1. tetragonal K2SBr2Cl4 (space group I4/m): r²SCAN+rVV10 shifted to the HSE06 gap refractive index perpendicular to the c axis at 589 nm 2.40, real part of the refractive index for E ∥ c at 589 nm 2.87
2. monoclinic Cu2S2O7 (space group C2/c): r²SCAN shifted to the HSE06 gap refractive index along the b axis at 589 nm 1.73, refractive index along c* at a wavelength of 589 nm 1.73, a-axis refractive index at 589 nm 1.75
3. tetragonal Nb9VO25 (space group I-4): r²SCAN shifted to the HSE06 gap refractive index perpendicular to the c axis at 589 nm 2.33, real part of the refractive index for E ∥ c at 589 nm 2.27
4. rhombohedral Rb2MnZr3O8 (space group R3m): r²SCAN+U shifted to the HSE06 gap refractive index perpendicular to the c axis at 589 nm 1.89, real part of the refractive index for E ∥ c at 589 nm 1.74